Crystal; Space group; Functional; Remark; Energy of formation [eV/atom]
intermetallic CoCu; R-3m, rhombohedral; DFT-PBE; doubtful: it includes the strain energy of another functional's geometry; 0.16
Fe2SbTe; P-6m2, hexagonal; DFT (LDA); doubtful: it includes the strain energy of another functional's geometry; -0.02
ordered CdS0.5Se0.5; Cc, monoclinic; DFT-PBEsol; -; -0.58
Ta3CN2; Ima2, orthorhombic; PET-OMat-S (machine-learned potential); -; -0.91
intermetallic IrCu3; I4/mmm, tetragonal; DFT-PBE; -; 0.16
ordered In0.5Ga0.5Se; P6_3mc, hexagonal; PBE+D3; doubtful: it includes the strain energy of another functional's geometry; -0.54
intermetallic Pt3PdFe3; R3, rhombohedral; DFT-r2SCAN; doubtful: it includes the strain energy of another functional's geometry; -0.20
intermetallic MoSn2; P6_222, hexagonal; DFT (LDA); -; 0.21